Computed values

* In3N2As (Imm2, orthorhombic), (100) face, 7.5 Å thick film: GGA-PBEsol mean distance to the nearest neighbour 2.190 Å, distance between the film's outermost nuclei 6.948 Å, shortest distance between two atoms 2.064 Å
* Sb2SSeTe (P-1, triclinic), phosphorus substituting for sulfur, 1 in every 6 substituted: PET-OMat-S+D3(BJ) (machine-learned potential) substitution energy 1.02 eV
* Zn2SiO4 (I-42d, tetragonal), neutral silicon vacancy, 28 atoms per supercell: GGA-PBE theoretical widest gap near the Fermi level 1.855 eV, theoretical gap between filled and empty levels 0.283 eV; vs experiment: undoped Zn2SiO4 (willemite, R-3): band gap 5.4 eV
* ordered AlP0.5As0.5 (P3m1, trigonal): MACE-MPA-0 (machine-learned potential) volume 22.1 Å³/atom
* CrF3 (R-3c, rhombohedral): r²SCAN largest spin moment on one atom 2.407 μB; vs experiment: ordered moment 3 μB (for Cr, 4.2 K)
* NaBiTe2 (R3m), (11-20) surface, 5.2 Å film: PBE0@PBE theoretical smallest direct gap 2.324 eV
* B1 MgO, neutral hydrogen at an interstitial site, 32 atoms per supercell: HSE theoretical gap between filled and empty levels 2.797 eV, net spin moment of the cell 1 μB, largest spin moment on one atom 0.308 μB
* ordered InAlSe2.5S0.5 (C2, monoclinic): PET-MAD-S 1.6 (machine-learned potential) volume 22.5 Å³/atom
* L12 CeAl3, (111) face, 9.9 Å thick film: PET-OMat-S (machine-learned potential) surface energy 0.96 J/m2
* ordered W0.5Mo0.5N (P3m1, trigonal), neutral molybdenum vacancy, supercell size: 36 atoms, reference: pure elements: r²SCAN defect formation energy 1.31 eV
* Fe2CoAl (P4/mmm), (110) surface, 5.7 Å film: GGA-PBEsol mean distance to the nearest neighbour 2.395 Å, distance between the film's outermost nuclei 4.179 Å, shortest distance between two atoms 2.353 Å
* ordered Hf0.5Zr0.5SiSe0.5S0.5 (P4mm, tetragonal): PBEsol0 (remark: doubtful: it includes the strain energy of another functional's geometry) energy of mixing from HfZrSi2S2 and HfZrSi2Se2 in the P4mm structure 11.70 meV/atom